Simulation summary

Q: What does DFT-HSE06 give for cesium mercury aluminum selenide (CsHgAlSe3) (C2/c)?
A: The calculated smallest direct gap is 2.92 eV.

Task: estimate the a learned potential, at 300 K with vibrations, on a structure that the potential relaxed and DFT didn't result for Sc9W11Ge4Si12 (Pm).
Answer: MLIP atomic volume at 300 K with phonon contributions 15.90 A^3/atom

Q: What does DFT-r2SCAN give for Mg3N2 (R3m)?
A: The modulus of rigidity (G) is 69 GPa and the Young's modulus is 173 GPa.

Task: estimate the DFT-HSE06 result for magnesium tin nitride (MgSnN2) (P4/m).
Answer: enthalpy of formation -0.20 eV atom⁻¹

Q: What does DFT-r2SCAN give for intermetallic Mg2Cu3Zn (P63/mmc)?
A: The ratio of the second-largest to the largest principal plasma energy is 1, the planar-surface αs is 22 %, the visible light transmittance of a film 10 nm thick is 28 %, the −Re(ε)/Im(ε) at a wavelength of 800 nm is 1.35, the power reflection coefficient at 800 nm is 80 % and the polarised reflectance contrast ΔR at 800 nm is 10 points.

Task: estimate the r²SCAN+rVV10 result for ordered Cs2Te1.5Se0.5S (P1).
Answer: average volume per atom 38.7 A^3/atom

Q: What does linear response in r²SCAN give for intermetallic HfTa2Nb5 (R-3m)?
A: The λ is 1.25.

Task: estimate the DFT-r2SCAN result for the (110) intermetallic TaTc surface (Pm-3m).
Answer: surface energy 3.23 J/m2